Simulation summary

W2Se3Te (Pmn21, #31), isolated sheet, 1 layer thick by DFT (LDA) → electron effective mass 0.42 mₑ
BiSbSe2Te (Cm, #8) by mBJ → electron effective mass 0.15 mₑ
Al5P3As2 (Imm2, #44) by vdW-DF-cx (remark: doubtful) → electron effective mass 0.34 mₑ
ScAl2InN4 (Pmmm, #47) by DFT (LDA) → electron effective mass 0.34 mₑ
As2Te3 (C2/m, #12), isolated sheet, 1 layer thick by PBE+D3(BJ) → electron effective mass 0.10 mₑ
ScInSiGeO7 (P1, #1) by DFT (LDA) → electron effective mass 0.43 mₑ
KLiTaNbO6 (R3, #146) by mBJ → electron effective mass 1.12 mₑ
Al12P10SbAs (Amm2, #38) by DFT-PBE → electron effective mass 0.31 mₑ
BaSrO4 (Pmn21, #31) by DFT-PBEsol → electron effective mass 1.08 mₑ
ScIn3O6 (Pc, #7) by DFT-PBEsol → electron effective mass 0.25 mₑ
Pb8Se3STe4 (R-3m, #166) by DFT-PBEsol → electron effective mass 0.13 mₑ
SnSi2GeO8 (Pmmm, #47) by DFT-PBEsol → electron effective mass 0.29 mₑ
ZrGeSi4N8 (Pm, #6) by DFT-PBE → electron effective mass 0.69 mₑ
K4AgAuAs2 (C2/m, #12) by mBJ → electron effective mass 0.45 mₑ
HfZrSn2Se8 (C2, #5) by DFT-PBE → electron effective mass 0.64 mₑ
Cs4Cd3PbBr12 (Im-3m) by DFT-PBEsol → electron effective mass 0.48 mₑ
Li4GeSiS6 (Cm, #8) by PBE+D3 → electron effective mass 0.90 mₑ
Al2GaB3N3P3 (P31m, #157) by DFT-r2SCAN → electron effective mass 0.28 mₑ
Y2InGa9N12 (P1) by DFT-r2SCAN → electron effective mass 0.17 mₑ
Al3InP4 (P-43m, #215) by WC → electron effective mass 0.47 mₑ
PbZnO2 (P4mm, #99) by r2SCAN+rVV10 → electron effective mass 0.71 mₑ
InGa7Se8, isolated sheet by DFT-PBEsol → electron effective mass 0.16 mₑ
Ba3SrF4I4 (I4mm) by DFT-PBE → electron effective mass 0.57 mₑ
MgCdZn3O5 (Cm) by DFT-PBE → electron effective mass 0.17 mₑ